First-principles data

compound, case, functional, remark, result
a-In–Ga–Zn–O with cation ratio In:Ga:Zn = 2:1:3, "Zn atom (bonded to 4 O at 1.94 to 2.00 Å), pristine, quenched model 7", r2SCAN with semicore states, such values missed their lab check; a learned potential made the glass, quadrupole coupling C_Q of ⁶⁷Zn -12.9 MHz
amorphous In-Zn oxide (In:Zn = 1:3), "Zn atom (bonded to 4 O and 1 H; to 4 O without the defect; 1.83 Å from the defect) at interstitial H (charge -1; as H on metal; nearest metals Zn at 1.5 Å, Zn at 1.8 Å, Zn at 2.1 Å, Zn at 2.7 Å and Zn at 3.1 Å)", r2SCAN, such values missed their lab check; a learned potential made the glass; usually not the lowest form at this charge, quadrupole coupling C_Q of ⁶⁷Zn -18.2 MHz; field-gradient asymmetry η 0.85
"indium zinc oxide (amorphous, 5 In per 1 Zn)", "Zn atom (bonded to 5 O; 3.71 Å from the defect) at an O vacancy holding two H (charge 0; as two H on metals; the missing O was bonded to 3 In; nearest metals In at 2.0 Å, In at 2.1 Å, In at 2.2 Å, In at 3.3 Å and Zn at 3.3 Å)", r2SCAN, such values missed their lab check; a learned potential made the glass, quadrupole coupling C_Q of ⁶⁷Zn -22.4 MHz; field-gradient asymmetry η 0.41
a-In–Ga–Zn–O with cation ratio In:Ga:Zn = 1:3:6, "Zn atom (bonded to 4 O; 3.66 Å from the defect) at an O vacancy holding one H (charge -1; as H on metal; the missing O was bonded to 1 Ga and 3 Zn; nearest metals Zn at 1.5 Å, Ga at 1.7 Å, Zn at 2.0 Å, Zn at 2.3 Å and Ga at 3.4 Å)", HSE06 on r2SCAN geometries, "such values missed their lab check; a learned potential made the glass; metals trap two of the electrons, and in HSE06 such forms are almost never as stable as charge +1; the sign means little, as η is near 1", quadrupole coupling C_Q of ⁶⁷Zn 21.4 MHz
"gallium zinc oxide (amorphous, 1 Ga per 2 Zn)", "Zn atom (bonded to 4 O at 1.89 to 2.03 Å), pristine, quenched model 6", r2SCAN with semicore states, such values missed their lab check; a learned potential made the glass, quadrupole coupling C_Q of ⁶⁷Zn 19.4 MHz
a-In–Ga–Zn–O with cation ratio In:Ga:Zn = 5:1:3, "Zn atom (bonded to 4 O; 3.93 Å from the defect) at an O vacancy with one H 2.4 Å away (charge -1; as H on metal; the missing O was bonded to 2 In, 1 Ga and 1 Zn; the metals nearest to the vacant site are In at 1.5 Å, In at 1.8 Å, Zn at 2.6 Å, Ga at 2.9 Å and Zn at 3.7 Å)", LAK on r2SCAN geometries, "such values missed their lab check; a learned potential made the glass; it may ionize in a larger cell; metals trap two of the electrons, and in HSE06 such forms are almost never as stable as charge +1", quadrupole coupling C_Q of ⁶⁷Zn -18.6 MHz
"gallium zinc oxide (amorphous, 2 Ga per 1 Zn)", "Zn atom (bonded to 5 O; to 6 O without the defect; 3.00 Å from the defect) at interstitial H (charge -1; as H on metal; nearest metals Ga at 1.7 Å, Zn at 1.8 Å, Ga at 2.2 Å, Zn at 3.0 Å and Ga at 3.1 Å)", r2SCAN, such values missed their lab check; a learned potential made the glass; usually not the lowest form at this charge, quadrupole coupling C_Q of ⁶⁷Zn 19.5 MHz; field-gradient asymmetry η 0.56
"indium zinc oxide (amorphous, 1 In per 2 Zn)", "Zn atom (bonded to 4 O; 2.87 Å from the defect) at an O vacancy (charge +2; the missing O was bonded to 1 In and 3 Zn; nearest metals Zn at 2.5 Å, In at 2.8 Å, Zn at 2.9 Å, Zn at 3.0 Å and Zn at 3.1 Å)", r2SCAN, such values missed their lab check; a learned potential made the glass, quadrupole coupling C_Q of ⁶⁷Zn 31.9 MHz; field-gradient asymmetry η 0.48
amorphous Ga-Zn oxide (Ga:Zn = 1:1), "Zn atom (bonded to 3 O and 1 H; to 3 O without the defect; 1.71 Å from the defect) at interstitial H (charge -1; as H on metal; nearest metals Zn at 1.7 Å, Zn at 1.7 Å, Zn at 2.8 Å, Zn at 3.1 Å and Ga at 3.2 Å)", LAK on r2SCAN geometries, such values missed their lab check; a learned potential made the glass; usually not the lowest form at this charge, quadrupole coupling C_Q of ⁶⁷Zn 32.8 MHz
"gallium zinc oxide (amorphous, 1 Ga per 5 Zn)", "Zn atom (bonded to 4 O at 1.91 to 2.17 Å), pristine, quenched model 7", LAK on r2SCAN geometries, such values missed their lab check; a learned potential made the glass, quadrupole coupling C_Q of ⁶⁷Zn 28.9 MHz
"indium zinc oxide (amorphous, 1 In per 5 Zn)", "Zn atom (bonded to 3 O; 3.85 Å from the defect) at an O vacancy (charge 0; the missing O was bonded to 1 In and 3 Zn; nearest metals Zn at 1.7 Å, In at 1.8 Å, Zn at 2.1 Å, Zn at 2.2 Å and Zn at 3.2 Å)", r2SCAN, such values missed their lab check; a learned potential made the glass; includes a lasting rearrangement of the glass, quadrupole coupling C_Q of ⁶⁷Zn 53.7 MHz; field-gradient asymmetry η 0.03
"indium zinc oxide (amorphous, 1 In per 1 Zn)", "Zn atom (with a share of the trapped electrons; neighbours O at 1.92 and 2.06 Å; nearest metal Zn at 2.54 Å; 2.66 Å from the defect) at an O vacancy holding one H (charge -1; as H on metal; the missing O was bonded to 1 In and 3 Zn; nearest metals Zn at 2.2 Å, Zn at 2.2 Å, Zn at 2.2 Å, In at 2.3 Å and Zn at 2.7 Å)", LAK on r2SCAN geometries, "such values missed their lab check; a learned potential made the glass; it may ionize in a larger cell; metals trap two of the electrons, and in HSE06 such forms are almost never as stable as charge +1", quadrupole coupling C_Q of ⁶⁷Zn 43.0 MHz; field-gradient asymmetry η 0.47
a-In–Ga–Zn–O with cation ratio In:Ga:Zn = 5:1:6, "Zn atom (bonded to 5 O at 1.96 to 2.26 Å), pristine, quenched model 5", r2SCAN with semicore states, such values missed their lab check; a learned potential made the glass, quadrupole coupling C_Q of ⁶⁷Zn -23.2 MHz
a-In–Ga–Zn–O with cation ratio In:Ga:Zn = 2:1:2, "Zn atom (bonded to 4 O; 2.39 Å from the defect) at interstitial H (charge +1; as a hydroxyl; nearest metals Zn at 2.4 Å, Zn at 2.4 Å, In at 2.5 Å, In at 2.6 Å and Ga at 2.7 Å)", r2SCAN, such values missed their lab check; a learned potential made the glass, quadrupole coupling C_Q of ⁶⁷Zn -16.9 MHz; field-gradient asymmetry η 0.35
"indium zinc oxide (amorphous, 2 In per 1 Zn)", "Zn atom (bonded to 4 O; 3.53 Å from the defect) at interstitial H (charge -1; as a hydroxyl; nearest metals Zn at 2.4 Å, Zn at 2.6 Å, In at 2.7 Å, In at 2.8 Å and In at 2.8 Å)", r2SCAN, "such values missed their lab check; a learned potential made the glass; it may ionize in a larger cell; metals trap two of the electrons, and in HSE06 such forms are almost never as stable as charge +1", quadrupole coupling C_Q of ⁶⁷Zn 17.5 MHz; field-gradient asymmetry η 0.84
a-In–Ga–Zn–O with cation ratio In:Ga:Zn = 1:3:2, "Zn atom (with a share of the trapped electrons; neighbours O at 1.97, 1.98 and 2.19 Å; nearest metal In at 2.62 Å; 2.77 Å from the defect) at interstitial H (charge -1; as a hydroxyl; nearest metals Zn at 2.4 Å, Ga at 2.4 Å, In at 2.7 Å, Zn at 2.8 Å and Zn at 2.8 Å)", HSE06 on r2SCAN geometries, "such values missed their lab check; a learned potential made the glass; metals trap two of the electrons, and in HSE06 such forms are almost never as stable as charge +1", quadrupole coupling C_Q of ⁶⁷Zn 26.0 MHz; field-gradient asymmetry η 0.28
a-In–Ga–Zn–O with cation ratio In:Ga:Zn = 3:2:1, "Zn atom (bonded to 5 O and 1 H; to 5 O without the defect; 1.82 Å from the defect) at interstitial H (charge -1; as H on metal; nearest metals Zn at 1.7 Å, Zn at 1.8 Å, Ga at 3.1 Å, Zn at 3.1 Å and Ga at 3.2 Å)", r2SCAN, such values missed their lab check; a learned potential made the glass; usually not the lowest form at this charge, quadrupole coupling C_Q of ⁶⁷Zn 5.1 MHz; field-gradient asymmetry η 0.18
amorphous In-Ga-Zn oxide (In:Ga:Zn = 1:4:1), "Zn atom (bonded to 5 O; 3.83 Å from the defect) at interstitial H (charge -1; as H on metal; nearest metals Ga at 1.6 Å, Zn at 1.8 Å, Ga at 2.8 Å, Ga at 2.9 Å and In at 3.1 Å)", HSE06 on r2SCAN geometries, such values missed their lab check; a learned potential made the glass; usually not the lowest form at this charge; includes a lasting rearrangement of the glass, quadrupole coupling C_Q of ⁶⁷Zn 18.8 MHz
a-In–Ga–Zn–O with cation ratio In:Ga:Zn = 10:1:1, "Zn atom (bonded to 4 O at 1.91 to 2.10 Å), pristine, quenched model 7", r2SCAN with semicore states, such values missed their lab check; a learned potential made the glass, quadrupole coupling C_Q of ⁶⁷Zn 27.2 MHz